Formula	System	Method	Local magnetic moment on the solute atom [Bohr magnetons]	Change in total magnetic moment due to the defect [Bohr magnetons]
Ag	manganese–vacancy pair (MnAg–VAg), minimum-energy geometry along the jump path	DFT (r2SCAN)	4.4	4.7